Simulation summary

Crystal & Space group & System & Method & Remark & Acceptor ionization energy (0/1-) [eV] & Acceptor level (0/1-) below E$_c$ [eV] \\
\hline
monoclinic zirconium oxide & P2$_1$/c & Sb incorporated on the Zr sublattice (SbZr), μ$_{tot}$(q = 0) = 1 μB, μ$_{tot}$(q = -1) = 0 μB & HISS & one charge is never the lowest (negative U); this method missed its lab check & 3.36 & 2.78 \\